Computed values

* Zr4Zn2O [C2/m]: r²SCAN crystal density 6.92 g/cm³, ΔE vs. competing phases 26 meV per atom, cohesive energy 5.09 eV atom⁻¹, electronic DOS g(E<sub>F</sub>) 0.87 per eV per atom
* orthorhombic lithium borocarbide [#64]: r²SCAN crystal density 1.96 g/cm³, ΔE vs. competing phases 205 meV per atom, cohesive energy 5.37 eV atom⁻¹, electronic DOS g(E<sub>F</sub>) 0.01 per eV per atom
* cubic SrPt [#225]: r²SCAN crystal density 8.21 g/cm³, ΔE vs. competing phases 216 meV per atom, cohesive energy 4.42 eV atom⁻¹
* beta-PdBi<sub>2</sub>: r²SCAN crystal density 11.50 g/cm³, ΔE vs. competing phases 63 meV per atom, cohesive energy 3.04 eV atom⁻¹, electronic DOS g(E<sub>F</sub>) 0.43 per eV per atom; vs lab value: density 11.87 g/cm³ (β, X-ray density)
* tetragonal HfZr<sub>2</sub>S<sub>3</sub> [#129]: r²SCAN+rVV10 crystal density 7.20 g/cm³, ΔE vs. competing phases 227 meV per atom, cohesive energy 6.27 eV atom⁻¹, electronic DOS g(E<sub>F</sub>) 0.65 per eV per atom
* Co16Al15B [Fm-3m]: r²SCAN crystal density 6.33 g/cm³, ΔE vs. competing phases 53 meV per atom, cohesive energy 4.71 eV atom⁻¹, electronic DOS g(E<sub>F</sub>) 0.16 per eV per atom
* orthorhombic BaSi<sub>3</sub>O<sub>7</sub> [#40]: r²SCAN crystal density 3.38 g/cm³, ΔE vs. competing phases 13 meV per atom, cohesive energy 6.39 eV atom⁻¹
* PrPtSb [P63mc]: r²SCAN crystal density 10.20 g/cm³, ΔE vs. competing phases 11 meV per atom, electronic DOS g(E<sub>F</sub>) 0.26 per eV per atom